DFT results

Task: estimate the r2SCAN meta-GGA result for CrFe3 in Fm-3m, no. 225.
Answer: E_form 0.1 eV atom⁻¹

Task: estimate the r2SCAN meta-GGA result for BaCaIr2N2 in P-4m2, no. 115.
Answer: E_form -0.7 eV atom⁻¹

Q: What does r2SCAN meta-GGA give for CaIn3Sc5 in P63/mcm, no. 193?
A: The E_form is -0.4 eV atom⁻¹.

Task: estimate the r2SCAN meta-GGA result for Al8Y in I4/mmm, no. 139.
Answer: E_form -0.1 eV atom⁻¹